formula; space group; case; method; remark; result
tetragonal molybdenum disilicide (MoSi2); I4/mmm; iridium incorporated on the molybdenum sublattice (IrMo); r2SCAN meta-GGA; -; "Ir Bader charge -1.29 e; atomic magnetic moment of iridium 0 μ_B; trace of the relaxation volume tensor -1.2 Å3; closest Ir-Si contact 2.65 Å; closest Ir-Mo contact 3.17 Å"
excess Ir atom in non-crystalline Zr2Al2O7; -; charge 0, mean over cells' lowest sites; r2SCAN meta-GGA; a learned potential made the glass; "net Bader charge of Ir -0.04 e; total magnetization 1 μ_B"